First-principles data

- rhombohedral SeSiY₂ (space group R3̄m): PBEsol volume per atom 23.7 A^3/atom
- tetragonal Ca₃Pt₄Y (space group I4/mmm): HSE06 density of states within about 0.2 eV of the Fermi energy 0.270 states/eV per atom, Hill-averaged shear modulus G_H 33.48 GPa, Young's modulus (Voigt–Reuss–Hill average) 87.88 GPa, elastic stiffness coefficient c11 125.7 GPa, elastic stiffness coefficient c12 53.27 GPa, elastic stiffness coefficient c13 58.31 GPa
- C10H10Cl2CdN6O2 (space group P-1): evGW@r2SCAN theoretical energy gap 6.28 eV
- orthorhombic Ni₂Ru₇ (space group Immm): PET-OMat-S (machine-learned potential) (remark: without LO-TO splitting) maximum zone-center phonon frequency (no LO-TO splitting) 243 cm-1
- Zr2CoNi3Ge3 (space group Amm2), +1% biaxial strain in the (001) plane: PBEsol theoretical energy gap 0.00 eV
- C3H5N3O4 (space group Cc), at 3 GPa: rVV10 lowest optical-branch frequency at the BZ center (negative for an imaginary mode) 67.23 cm-1
- NbVInC (space group P-3m1): PBEsol density of states within about 0.2 eV of the Fermi energy 0.637 states/eV per atom, Hill-averaged shear modulus G_H 102.3 GPa, Young's modulus (Voigt–Reuss–Hill average) 254.1 GPa, elastic stiffness coefficient c11 293.4 GPa, elastic stiffness coefficient c12 71.46 GPa, elastic stiffness coefficient c13 117.6 GPa
- trigonal NbSe₈Sn₂Ti (space group P3m1): rVV10 bulk modulus 37 GPa